Formula; Space group; System; Method; Remark; Result
Ga2GeS; I-42d; -; mBJ; -; harmonic mean of the directional hole effective masses 0.389 m₀
TiCuPtAl; F-43m; -; GGA-PBEsol; -; "density of states N(E) averaged over approximately EF ± 0.2 eV 0.411 states/eV per atom; average vF 2.603 10⁵ m/s; Hill-averaged shear modulus GH 44.20 GPa; isotropic Young's modulus in the Voigt–Reuss–Hill (VRH) scheme 122.5 GPa; Hill-averaged Poisson ratio 0.386"
Mo2NiAl3; R-3m; -; MS-B86bl; -; density of states N(E) averaged over approximately EF ± 0.2 eV 0.483 states/eV per atom
titanium triselenide (TiSe3); No. 11; -; rVV10; without LO-TO splitting; top zone-centre optical mode 308 cm-1
In3Al4Sb7; R3m; -; GGA-PBEsol; -; harmonic mean of the directional hole effective masses 0.091 m₀
Nb2RuAl3; R-3m; -; HISS; -; volume per atom 15.2 Å^3/atom
MoCo2NiAl2; I4mm; -; DFT-LDA; -; "density of states N(E) averaged over approximately EF ± 0.4 eV 0.707 states/eV per atom; largest atomic spin magnetic moment 0.000 μB; spin polarisation in the vicinity of the Fermi level 1.86 %"
Ta2NbIrNi2; No. 107; -; r2SCAN meta-GGA; -; "density of states N(E) averaged over approximately EF ± 0.4 eV 0.886 states/eV per atom; max. Γ phonon freq. (computed cell) 239.6 cm-1; ΔE_mix vs. P4/mmm Nb3IrNi2 and P4/mmm Ta3IrNi2 -1.770 meV per atom"
LaNiGe2Si; No. 107; -; r2SCAN meta-GGA; -; formation energy from the elements -0.64 eV per atom
Ba2SrCl6; P-62m; +4.5% shear strain between [1-100] and [0001]; GGA-PBEsol; -; calculated lowest direct bandgap 4.165 eV
Al3AsSb2; No. 119; -3% uniaxial strain along [001]; PET-OMat-S+D3(BJ) (machine-learned potential); -; volume per atom 26.6 Å^3/atom
zinc blende burnt lime; -; -; r2SCAN meta-GGA; -; total energy with respect to the NaCl-type structure 248.9 meV per atom
cesium bisulfide (CsHS); No. 11; +0.5% biaxial strain in the (010) plane; HSE06 hybrid DFT; -; calculated Eg 4.24 eV
Fe6Co3SiGe2; No. 12; -; GGA-PBEsol; doubtful: it relaxed to a cell whose proportions differ from the given one's by over 8%; "density of states N(E) averaged over approximately EF ± 0.4 eV 0.973 states/eV per atom; spin polarisation in the vicinity of the Fermi level -45.66 %; max. Γ phonon freq. (computed cell) 342.2 cm-1; largest atomic spin magnetic moment 2.218 μB; ΔE_mix vs. P4/mmm Fe2CoGe and P4/mmm Fe2CoSi 2.192 meV per atom"
NbTa2MoB4; No. 38; -; PET-MAD-S 1.6 (machine-learned potential); -; volume per atom 11.0 Å^3/atom
Ti2HfN3; No. 71; -; GGA-PBEsol; -; "lowest optical-branch frequency at the BZ center (negative for an imaginary mode) 171.1 cm-1; EPC constant λ 0.684; electron mean free path at room temperature 4.030 nm"